Computed values

SCAN gives Sc₃La₂P₄As [Imm2, no. 44] (ε_biax = +2.4% in the (010) plane) a density of states N(E) averaged over approximately E_F ± 0.2 eV of 0.073 states/eV per atom.
LDA gives Al₃NiIr₂Ti₃ [P-62m, no. 189] a density of states N(E) averaged over approximately E_F ± 0.2 eV of 0.400 states/eV per atom.
r2SCAN gives Hf₆CNO [P312, no. 149] a density of states N(E) averaged over approximately E_F ± 0.2 eV of 0.598 states/eV per atom.
vdW-DF3-opt2 predicts that ordered Hf₀.₅Zr₀.₅Au [P4mm, no. 99] has a density of states N(E) averaged over approximately E_F ± 0.2 eV of 0.508 states/eV per atom and a ⟨v_F⟩ of 4.791 10⁵ m/s.